First-principles data

compound & case & functional & remark & Bader charge of Hf (ground state) [e] & Bader charge of Hf (with the core hole, counting its charge) [e] \\
\hline
hydroxylated m-HfO$_2$(-111) with terminal and bridging OH coverages of 2.3 and 2.3 nm⁻² & surface Hf atom (bonded to 6 O, and to Cl of the adsorbate; 1.9 Å below the adsorbate-free surface's top heavy atom; one of 3 alike) beside reacted GeCl4 (split into Cl3Ge (on Hf and O) and Cl (on Hf)), coverage 0.76 per nm² & r2SCAN on r2SCAN+rVV10 geometries & other products may be lower & 2.60 & 2.73 \\